{"compound": "Rb3LaF6", "space_group": "P21/c", "system": "(010) surface", "method": "r²SCAN", "surface energy per unit area [J/m^2]": 0.28}
{"compound": "CdSrGe", "space_group": "Pnma, #62", "method": "r²SCAN+rVV10", "magnetic moment per atom [Bohr magnetons per atom]": 0.00}
{"compound": "Mg5SiSb2", "space_group": "I-4m2, #119", "method": "r²SCAN", "cell volume per atom [A^3/atom]": 26.2}
{"compound": "corundum-type diiridium trioxide", "method": "r²SCAN", "theoretical density [g/cc]": 13.06, "energy relative to competing phases [meV per atom]": 375, "cohesive energy of the solid [eV per atom]": 5.03}
{"compound": "Co8Mn3TiSi4(111) surface", "space_group": "Pm-3m, #221", "method": "r²SCAN", "surface energy per unit area [J/m^2]": 2.76}
{"compound": "Sn4CrNb(001) surface", "space_group": "F222, #22", "method": "r²SCAN", "surface energy per unit area [J/m^2]": 0.83}
{"compound": "Mn2O3", "space_group": "Pa-3", "experimental value": "Mn2O3 (phase not stated): density = 4.8 g/cm³", "method": "r²SCAN+U", "theoretical density [g/cc]": 4.95, "energy relative to competing phases [meV per atom]": 6, "electronic density of states at the Fermi level N(E_F) [per eV per atom]": 0.13}
{"compound": "NiMgBO4", "space_group": "Pnma, #62", "method": "r²SCAN+U", "formation energy [eV per atom]": -2.25}